{"formula": "the gas-phase dissociation LaCl2(NCO) → LaCl2 + NCO", "xc": "PBE0-D3(BJ)//ωB97X-D3(BJ)", "remark": "not checked against measurements", "bond dissociation energy at 0 K [eV]": 5.16}
{"formula": "dried a-SiO2 slab with a free OH coverage of 1.4 nm⁻² and strained Si exposed at the surface", "case": "F atom (in C2F3O2; bonded to C; one of 3 alike) of reacted CF3COOH (split into C2F3O2 (on Si) and H (on O)), coverage 0.69 per nm²", "xc": "r²SCAN+rVV10", "remark": "one small patch, and a learned potential made the glass; the surface is metastable, as it has a lower form; other products may be lower", "bond length F-C [Å]": 1.34, "height above the adsorbate-free surface's top heavy atom [Å]": 3.2}
{"formula": "diffusion of the Si self-interstitial in bulk Pnma NiSi", "xc": "RPBE+D4", "remark": "the same calculation in r2SCAN missed its lab check; the defect's lowest form includes an antisite, and might come apart", "migration barrier [eV]": 1.06}
{"formula": "interstitially incorporated Cu in amorphous TiSi2O6", "case": "charge +1, Fermi level at mid-gap, mean over cells' lowest sites", "xc": "PBEsol on r²SCAN geometries", "remark": "not checked against measurements; a learned potential made the glass", "solution energy (against bulk Cu) [eV]": 0.49, "solution energy (against a free Cu atom) [eV]": -3.59}
{"formula": "amorphous In-Zn-O with In:Zn = 1:1", "case": "O atom (bonded to 4 In; 3.47 Å from the defect) at an O vacancy (charge 0; the missing O was bonded to 3 In; nearest metals In at 1.8 Å, In at 1.9 Å, In at 2.7 Å, Zn at 3.0 Å and Zn at 3.3 Å)", "xc": "DFT-r2SCAN", "remark": "such values missed their lab check; a learned potential made the glass", "quadrupole coupling C_Q of ¹⁷O [MHz]": -2.01, "field-gradient asymmetry η": 0.62}
{"formula": "COOH* → CO2* + H* step on the Si-terminated IrSi(011) slab (axes b < a < c)", "xc": "optB88-vdW//rev-vdW-DF2", "remark": "not checked against measurements", "reaction energy (each species adsorbed separately) [eV]": -0.11}
{"formula": "amorphous InGaZnO4 cooled from the melt at 3 K/ps", "case": "H atom (neighbours In at 1.80 Å (which has 5 O), Zn at 1.94 Å (4 O), Zn at 2.12 Å (4 O); nearest O at 2.17 and 2.44 Å) at interstitial H (charge -1; as H on metal; nearest metals In at 1.8 Å, Zn at 1.9 Å, Zn at 2.1 Å, Zn at 2.3 Å and In at 3.2 Å)", "xc": "DFT-r2SCAN", "remark": "such values missed their lab check, which had only other elements; a learned potential made the glass; usually not the lowest form at this charge; includes a lasting rearrangement of the glass; the sign means little, as η is near 1", "quadrupole coupling C_Q of ²H [MHz]": 0.035, "field-gradient asymmetry η": 0.86}
{"formula": "interstitial F at the coincidence interface of Al-terminated θ-CuAl2(001) with two sheets of graphene", "case": "one solute atom per 1.08 nm², matched at 3:20 surface cells, rotated by 15°, graphene strained by 3.5% and -0.4%", "xc": "RPBE+D4", "remark": "the same calculation in r2SCAN missed its lab check; an idealized interface, with no sites tried inside the graphene", "Rice-Wang change in the work of separation per solute atom (negative if embrittling) (solute on the CuAl2 fracture surface) [eV]": -0.16}
{"formula": "Si(111), with one H on each top Si atom", "case": "ordered monolayer of the alkene C13H26 (Si-H* + R-CH=CH2 → Si-CH2CH2R*, R = undecyl)", "xc": "optB88-vdW on rev-vdW-DF2 geometries", "remark": "not checked against measurements; a small difference, which magnifies errors", "reaction energy per added molecule (on going from 3.13 to 3.91 per nm², negative if favourable) [eV]": -2.8, "reaction energy per added molecule (on going from 3.91 to 5.21 per nm², negative if favourable) [eV]": -0.2}
{"formula": "gaseous VMe3", "case": "name: trimethylvanadium", "xc": "ωB97X-D3(BJ)", "zero-point energy [eV]": 2.780}
{"formula": "carbon (C)", "sg": "Fd-3m", "case": "substitutional O atom, charge +2, no free-carrier scattering, 1e20 defects/cm³", "xc": "HSE06 (partly with r²SCAN force constants) + T-matrix and Boltzmann transport", "remark": "the same calculation in r2SCAN missed its lab check on dopants that give free carriers; from a small supercell, whose images affect the defect strongly", "mean phonon-defect scattering rate (4 THz) [ns⁻¹]": 0.93, "mean phonon-defect scattering rate (6 THz) [ns⁻¹]": 7.8, "mean phonon-defect scattering rate (8 THz) [ns⁻¹]": 81, "mean phonon-defect scattering rate (12 THz) [ns⁻¹]": 100, "mean phonon-defect scattering rate (16 THz) [ns⁻¹]": 62, "mean phonon-defect scattering rate (24 THz) [ns⁻¹]": 76}
{"formula": "clean NiAl(110) slab", "case": "surface Al atom (bonded to 6 Ni and 4 Al, and to N of the adsorbate; level with the adsorbate-free surface's top heavy atom) beside intact adsorbed Co(CO)3(NO), coverage 1.08 per nm²", "xc": "r²SCAN ΔSCF on r²SCAN+rVV10 geometries", "remark": "its lab check passed, but had no case like this", "core-level Al 2p3/2 binding-energy shift (relative to the substrate's own line) [eV]": -0.01, "initial-state part of the Al 2p3/2 shift (relative to the substrate's own line) [eV]": 0.06, "final-state (screening) part of the Al 2p3/2 shift (relative to the substrate's own line) [eV]": -0.07}